Simulation summary

[LDA] Hf5Mn4Cu in #123: volume = 14.9 Å³/atom
[PBEsol+SOC] Fe3CoPt2 in P2/m, -2.4% biaxial strain in the (010) plane: magnetic moment = 1.78 μB per atom
[r2SCAN+D3(BJ)] C28H14O6 in #14, at 8 GPa: orientationally averaged effective hole mass (harmonic average) = 1.405 mₑ
[BLYP] D019 Ti3In in #194 (remark: doubtful: it includes the strain energy of another functional's geometry): ΔE_f = -0.04 eV atom⁻¹
[PBEsol] Fe3Co4Ni5 in Pmm2: ΔE_f = -0.04 eV atom⁻¹
[MACE-MPA-0 (machine-learned potential)] Ca2TiSnO6 in #225: C11 = 310.5 GPa, C12 = 93.37 GPa, C44 = -316.1 GPa
[r2SCAN] SrLa2Zn3Ag3 in #189: electronic density of states near the Fermi level (within about 0.2 eV) = 0.745 states/eV per atom
[r2SCAN] RbF5 in I41/amd (remark: doubtful): orientationally averaged effective hole mass (harmonic average) = 0.547 mₑ
[r2SCAN] Al6GaP4As3 in #160, +1.6% biaxial strain in the (0001) plane, other dimensions held: orientationally averaged effective hole mass (harmonic average) = 0.313 mₑ, strain-induced change in total energy = 6.910 meV per atom, average of the two in-plane principal stresses (tension taken as positive) = 3.149 GPa
[SevenNet-0 (machine-learned potential)] HfAsO4F in #12: volume = 13.2 Å³/atom
[r2SCAN] Ag2Cu2Al in #44, -1% uniaxial strain along [100]: volume = 14.4 Å³/atom
[PBEsol] NiAuIn in #74: ΔE_f = -0.13 eV atom⁻¹
[PBEsol+SOC] PdCoSn in #129: magnetic moment = 0.29 μB per atom
[MACE-MPA-0+D3(BJ) (machine-learned potential)] ScBr2I in #12: volume = 33.2 Å³/atom
[PET-MAD-S 1.6 (machine-learned potential)] In7GaN5Sb3 in #160: volume = 21.1 Å³/atom
[HSE06] Al7P4Sb3 in #146, -3% biaxial strain in the (11-20) plane: lattice constant c = 9.676 Å, density = 3.513 g cm⁻³, mean nearest-neighbour (NN) spacing = 2.400 Å, shortest Sb–neighbor distance in the first coordination shell = 2.588 Å, maximum first-shell bond length around antimony = 2.638 Å, relative change in the (11-20) interplanar spacing = 2.096 %
[MS2] NaPbHfNbO6 in #216 (remark: doubtful: it includes the strain energy of another functional's geometry): ΔE_f = -2.51 eV atom⁻¹
[r2SCAN] Ni6SiGe in #123, -1% uniaxial strain along [100]: volume = 10.7 Å³/atom
[MEAM (force field)] CoPt3 in #221, -1.5% uniaxial strain along [110]: strain-induced change in total energy = 2.310 meV per atom, longitudinal stress in uniaxial tension (+) or compression (−) = -3.551 GPa
[TASK] ZrFe2Ge in #225: computed band-gap energy = 0.47 eV
[PET-OMat-S (machine-learned potential)] ZnSnS2 in #47: lowest optical phonon frequency at Γ (imaginary shown as negative) = -147.4 cm-1
[PET-OMAD-S (machine-learned potential)] Al6P4SbAs in #21: bulk modulus B = 73 GPa
[r2SCAN] Hf2N2Se in #194, +1.6% biaxial strain in the (0001) plane: volume = 15.1 Å³/atom
[PET-OMat-S (machine-learned potential)] CoNi4Si10 in #12: lowest optical phonon frequency at Γ (imaginary shown as negative) = 108.9 cm-1